Al4GaAs5 in I-4 was studied in PBEsol, where its V/N equals 22.9 Å³/atom. Within r²SCAN, Mo3InO9 in P6mm (+3.6% uniaxial strain along [0001], other dimensions held) is found to have a net spin moment of 0.08 μ_B/atom. Within HSE12s, Ta<sub>2</sub>Nb<sub>7</sub> in C2/m is found to have a calculated band gap of 0.00 eV. ZnAlNSe in R3m was studied in PBEsol, where its Hill shear modulus equals 49.50 GPa, its Hill-averaged Young's modulus equals 129.1 GPa, its second-order elastic constant C<sub>11</sub> equals 189.7 GPa, its second-order elastic constant C<sub>12</sub> equals 65.88 GPa, its second-order elastic constant C<sub>13</sub> equals 61.68 GPa and its second-order elastic constant C<sub>33</sub> equals 233.5 GPa.